DFT results

amorphous SiO₂ with 4.1 OH/nm², reaction O-H* + O-SiH2Me* → (O)2SiHMe* + H2 (later ligand exchange; following O-H* + SiH3Me → O-SiH2Me* + H2; the grafted Si is bonded to one O of the surface), 1.45 nm² surface cell / transition-state theory on rev-vdW-DF2//r2SCAN+rVV10 (remark: r2SCAN+rVV10 missed its lab check on barriers; one patch of a glass that a learned potential made) / log10 of the rate constant in s⁻¹ at 100 °C: -3.6 / log10 of the rate constant in s⁻¹ at 200 °C: -0.3 / log10 of the rate constant in s⁻¹ at 300 °C: 1.7 / log10 of the rate constant in s⁻¹ at 400 °C: 3.2